Calculated properties

CaNi₂O₅ (calcium nickel oxide) (Pmmn) / DFT (PBEsol) (remark: doubtful) / shear modulus (Hill average) 28.72 GPa / Young's modulus (Hill average) 78.40 GPa / Poisson's ratio (Hill average) 0.365 / longitudinal speed of sound in a polycrystal 5.890 km/s / transverse speed of sound in a polycrystal 2.717 km/s / elastic Debye temperature 390.9 K
SrTl₂O₂ (strontium thallium oxide) (R3̄m) / rVV10 / shear modulus (Hill average) 19.96 GPa / Young's modulus (Hill average) 51.33 GPa / elastic constant C11 87.17 GPa / elastic constant C12 36.37 GPa / elastic constant C13 23.18 GPa
Bi₄Se₃SCl₄ (Pm) / PET-OMat-S+D3(BJ) (machine-learned potential) / shear modulus (Hill average) 13.74 GPa / Young's modulus (Hill average) 34.89 GPa / highest zone-centre vibration of the computed cell 269.0 cm⁻¹ / Poisson's ratio (Hill average) 0.269
Br₄ICl₃ (Imm2) / r2SCAN+D3(BJ) / shear modulus (Hill average) 5.77 GPa / Young's modulus (Hill average) 14.79 GPa / energy of mixing from BrCl and BrI in the Cmcm structure -17.46 meV/atom / Poisson's ratio (Hill average) 0.281
AuCu4 (I4/mmm) / EAM (force field) (remark: doubtful: it relaxed to a cell whose proportions differ from the given one's by over 8%) / shear modulus (Hill average) 53.06 GPa / Young's modulus (Hill average) 144.4 GPa / elastic constant C11 249.7 GPa / elastic constant C12 112.7 GPa / elastic constant C13 158.3 GPa / elastic constant C33 200.5 GPa
intermetallic Sc₅Ag₄In (P4/mmm) / PET-OMAD-S (machine-learned potential) / shear modulus (Hill average) 30.80 GPa / Young's modulus (Hill average) 82.10 GPa / elastic constant C11 102.3 GPa / elastic constant C12 71.01 GPa / elastic constant C13 72.72 GPa / elastic constant C33 98.16 GPa
CaMg3C6 (Pm) / HSE06 hybrid DFT / shear modulus (Hill average) 33.69 GPa / Young's modulus (Hill average) 89.29 GPa / energy of mixing from Mg2C3 and Ca2C3 in the Pnnm structure 23.98 meV/atom / Poisson's ratio (Hill average) 0.325 / longitudinal speed of sound in a polycrystal 7.598 km/s / transverse speed of sound in a polycrystal 3.868 km/s
SrGa2Te4 (Cccm) / r2SCAN meta-GGA / shear modulus (Hill average) 16.33 GPa / Young's modulus (Hill average) 40.52 GPa / Poisson's ratio (Hill average) 0.240 / longitudinal speed of sound in a polycrystal 3.040 km/s / transverse speed of sound in a polycrystal 1.777 km/s / elastic Debye temperature 181.4 K
intermetallic Cu₄Al₃ (R3m) / PET-OMat-S (machine-learned potential) / shear modulus (Hill average) 45.10 GPa / Young's modulus (Hill average) 119.5 GPa / elastic constant C11 159.7 GPa / elastic constant C12 90.07 GPa / elastic constant C13 77.17 GPa / elastic constant C33 218.4 GPa
TaNbCrRu (P4mm) / MACE-MPA-0 (machine-learned potential) / shear modulus (Hill average) 92.97 GPa / Young's modulus (Hill average) 248.1 GPa / elastic constant C11 426.1 GPa / elastic constant C12 160.2 GPa / elastic constant C13 164.0 GPa / elastic constant C33 420.5 GPa
NaAl₂TaO₆ (sodium aluminum tantalum oxide) (R3̄) / DFT (PBEsol) / shear modulus (Hill average) 81.65 GPa / Young's modulus (Hill average) 206.6 GPa / elastic constant C11 266.5 GPa / elastic constant C12 75.03 GPa / elastic constant C13 68.86 GPa / elastic constant C33 372.1 GPa
Y₄ZnC₂Bi (P6̄m2) / MACE-MPA-0 (machine-learned potential) / shear modulus (Hill average) 33.25 GPa / Young's modulus (Hill average) 86.14 GPa / elastic constant C11 134.0 GPa / elastic constant C12 60.00 GPa / elastic constant C13 35.63 GPa / elastic constant C33 109.6 GPa